Compound, System, Theory, Remark, Thermochemical threshold energy at 0 K [eV]
gas-phase dissociative electron attachment e⁻ + TaCl4(acac) → TaCl3(acac)⁻ + Cl, acac: acetylacetonato, PBE0-D3(BJ)//ωB97X-D3(BJ), not checked against measurements, 2.05
gas-phase dissociative electron attachment e⁻ + SiF3(OiPr) → SiF3 + OiPr⁻, -, CCSD(T)//ωB97X-D3(BJ), not checked against measurements, 3.75
gas-phase ion-pair formation e⁻ + Al(iBu)2 → Al(iBu)⁺ + iBu⁻ + e⁻, -, PBE0-D3(BJ)//ωB97X-D3(BJ), not checked against measurements, 8.95
Ga(OH)2⁻ + H dissociation channel of electron attachment to an isolated GaH(OH)2 molecule, -, B2GP-PLYP-D3(BJ)//ωB97X-D3(BJ), not checked against measurements, 1.30
ionizing collision of an electron with a free SnOBr molecule producing SnBr + O⁺ + 2e, -, PBE0-D3(BJ)//ωB97X-D3(BJ), not checked against measurements, 17.16
gas-phase dissociative electron attachment e⁻ + MoCp(NH2)2 → Mo(NH2)2⁻ + Cp, -, ωB97M-V//ωB97X-D3(BJ), not checked against measurements; a ground state's spin is unsure, 2.91
ionizing collision of an electron with a free SnClBr2 molecule producing SnBr2 + Cl⁺ + 2e, -, B2GP-PLYP-D3(BJ)//ωB97X-D3(BJ), not checked against measurements, 14.73
gas-phase dissociative ionization e⁻ + nBuNH2 → nPr⁺ (rearranged) + CH2NH2 + 2 e⁻, parent molecule: butylamine, CCSD(T)//ωB97X-D3(BJ), -, 10.75
gas-phase dissociative ionization e⁻ + 4-MeOC6H4NH2 → C7H8NO (SMILES COc1ccc([NH])cc1) + H⁺ + 2 e⁻, parent molecule: 4-methoxyaniline, PBE0-D3(BJ)//ωB97X-D3(BJ), -, 17.25
gas-phase ion-pair formation e⁻ + SnMe2(OMe) → SnMe(OMe)⁺ + CH3⁻ + e⁻, -, r2SCAN-D4//ωB97X-D3(BJ), not checked against measurements, 9.20
VO⁻ + O dissociation channel of electron attachment to an isolated VO2 molecule, -, PBE0-D3(BJ)//ωB97X-D3(BJ), not checked against measurements, 4.24
reaction CH2SiH3(g) + e⁻ → SiH3⁻(g) + CH2(g), parent molecule: silylmethyl radical, r2SCAN-D4//ωB97X-D3(BJ), not checked against measurements, 2.69
the gas-phase dissociative electron attachment e⁻ + SeH(SiH3) → Se(SiH3) + H⁻, -, CCSD(T)//ωB97X-D3(BJ), not checked against measurements, 2.54
the gas-phase dissociative electron attachment e⁻ + Mo(NtBu)2(OH)2 → Mo(NtBu)2(OH)⁻ + OH, -, PBE0-D3(BJ)//ωB97X-D3(BJ), not checked against measurements, 3.11
the gas-phase dissociative electron attachment e⁻ + SiH2Br2 → SiH2Br + Br⁻, -, r2SCAN-D4//ωB97X-D3(BJ), not checked against measurements, 0.52
the gas-phase dissociative ionization e⁻ + GeH(NH2)3 → GeH(NH2)2 + NH2⁺ + 2 e⁻, -, CCSD(T)//ωB97X-D3(BJ), not checked against measurements, 14.92